Calculated properties

formula; case; theory; remark; transition level above valence band of Si0.75Ge0.25 (+1/0) [eV]; transition level above valence band of Si0.75Ge0.25 (0/-1) [eV]
silicon vacancy near the interface between SiO2 and Si0.75Ge0.25(001) strained to the Si lattice; d_int = 5.0 Å in Si0.75Ge0.25 (interface #1), 1NN shell: 1 Ge, 3 Si; HISS; "one site in one model; a nearby site is lower; a lower state of another sort isn't counted; not converged with the cell's size; the same calculation in HSE06 missed its lab check"; 0.41; 0.36